Calculated properties

With GGA-PBEsol, we obtain for the (100) surface of YCo2AlC in Cmcm (7.6 Å film) a work function of 4.22 eV.
With EAM (force field), we obtain for CoCu2Pd6 in Immm a volume of 13.8 Å³/atom.
Calculations on a neutral Co vacancy (V_{Co}) (site 4 of 4) in Hf2Co12P7 in P-6 (42-atom cell, from the pure elements) with GGA-PBEsol yield a formation energy of 0.67 eV.
With GGA-PBEsol, we obtain for the (10-11) surface of MgCrO3 in R-3 (8.2 Å film) a surface energy of 1.39 J/m2.
Calculations on BaSrCuSi2O7 in P2_1 with PBEsol+SOC yield a largest spin moment on one atom of 0.611 μB and a largest orbital moment on one atom, in size of 0.064 μB.
Calculations on an Al-for-vanadium substitution (Al_{V}) (site 1 of 3) in TiV3O8 in P1 (1 in 9) with r²SCAN (remark: doubtful: the average over energy may be far from the value at the Fermi level itself, and can even change the other way) yield a density of states within about 0.4 eV of the Fermi level of 0.185 states/eV per atom and a spin polarisation near the Fermi level of 98.79 %.
Calculations on Na2ZnSnS4 in I-42m with HSE (remark: doubtful) yield a hole mass (harmonic mean over directions) of 1.612 m_e.
With r²SCAN, we obtain for Zr6In2N in Fm-3m a density of states within about 0.2 eV of the Fermi level of 1.169 states/eV per atom.
In the lab, Au (Fm-3m) shows a mean surface energy of 1.41 J/m² (at melting point, in vacuum, zero creep). With DFT-LDA, we obtain for the (11-20) face of hcp Au in P6_3/mmc (8.6 Å film) (remark: doubtful: it includes the strain energy of another functional's geometry) a surface energy of 1.61 J/m2.
With PET-OMAD-S (machine-learned potential), we obtain for Ti4CuGa5 in P4/m an elastic constant C44 of 81.04 GPa, a Poisson's ratio (Hill average) of 0.285, a longitudinal speed of sound in a polycrystal of 5.295 km/s, a transverse speed of sound in a polycrystal of 2.905 km/s and an elastic Debye temperature of 392.7 K.
With HSE, we obtain for a neutral Ga vacancy (V_{Ga}) in Zr6FeGa2 in P-62m (27-atom cell) a density of states within about 0.4 eV of the Fermi level of 0.857 states/eV per atom.
With HSE, we obtain for Cd2Zn5S6Se in R3m a theoretical widest gap near the Fermi level of 1.777 eV and a theoretical gap between filled and empty levels of 1.777 eV.
Calculations on CaSnF6 in Fm-3m with HSE yield a lattice constant a of 8.463 Å, a density of 2.989 g/cm³, a mean distance to the nearest neighbour of 2.007 Å and a shortest distance between two atoms of 1.971 Å.
With r²SCAN, we obtain for BaLaSb in I4/mmm an elastic constant C33 of 65.10 GPa, an elastic constant C44 of 14.78 GPa, a Poisson's ratio (Hill average) of 0.292, a longitudinal speed of sound in a polycrystal of 3.150 km/s, a transverse speed of sound in a polycrystal of 1.707 km/s and an elastic Debye temperature of 167.7 K.
With SevenNet-0 (machine-learned potential), we obtain for the (110) surface of LaUAs2 in P4/mmm (5.9 Å film) a surface energy of 0.60 J/m2.
Calculations on the (001) face of Ir2Ni in Pnma (15.8 Å film) with r2SCAN-L yield a work function of 5.02 eV.
With PET-OMat-S (machine-learned potential), we obtain for the (110) face of TiV2Ir in F-43m (6.4 Å film) a surface energy of 2.37 J/m2.
Calculations on the (010) face of SrCuInSe3 in P2_1/m (10.1 Å film) with r2SCAN+D3(BJ)-ATM yield an electron affinity of 3.80 eV.
Calculations on KIn2F7 in Cmmm with r²SCAN yield a formation energy of -2.90 eV/atom.
With r2SCAN+D4, we obtain for an Ag-for-Ca substitution (Ag_{Ca}) in CaO (1 in 27) a net spin moment of the cell of 1 μB and a largest spin moment on one atom of 0.334 μB.
With HSE, we obtain for a neutral Mn vacancy (V_{Mn}) in HMnCl3 in P-1 (30-atom cell, from the pure elements) (remark: not the ground state; doubtful: it includes the strain energy of another functional's geometry) a formation energy of 5.34 eV.
Calculations on the (001) face of CdAs2 in P4_12_12 (15.4 Å film) with r²SCAN yield an electron affinity of 3.37 eV.
Calculations on YScSb2 in P-3m1 with r²SCAN yield a volume of 28.3 Å³/atom.
Calculations on the (110) face of CrTi2Te4 in C2/m (3.6 Å film) with r²SCAN yield a largest spin moment on one atom of 3.888 μB.